First-principles data

At the DFT-PBE level, Ni3SO6 in R3 (-0.75% biaxial strain in the (0001) plane) (remark: not the ground state) shows a magnetic moment of 0.6 μB per atom.
At the DFT (LDA) level, tetragonal Sr2ZrRuO6 in I4/m (remark: doubtful: it includes the strain energy of another functional's geometry) shows a formation energy of -3.0 eV per atom.
In the lab, ZrO2 (tetragonal, P42/nmc) shows a smallest direct gap of 5.87 eV (film, nanostructure, 5 nm layers in Al2O3 nanolaminate, Al2O3 absorption subtracted, optical transmission and reflection). According to hybrid DFT (HSE06), t-ZrO2 ((001)-plane biaxial strain: -2.4%) has a theoretical smallest direct gap of 6.013 eV.
According to DFT-PBEsol, an isolated sheet of Hf2ZrS6 (biaxial in-plane strain ε = -2%) (remark: doubtful) has an electron effective mass of 0.37 electron masses.
According to DFT (LDA), hexagonal Mo3Ru3Ge2Si in P-6 has a theoretical band gap of 0.0 eV.
According to DFT-PBEsol, tetragonal Mn7PtPd6 in P4/mmm (remark: doubtful) has a formation energy of -0.1 eV per atom.
At the DFT-PBE level, sinoite (Si2N2O) ((010)-plane biaxial strain: -3%) shows a mean in-plane stress, positive in tension of -9.673 GPa.
At the optB88-vdW level, hexagonal ordered W0.5Mo0.5Se2 in P-6m2 (remark: without LO-TO splitting) shows a highest zone-center phonon of 334 cm⁻¹.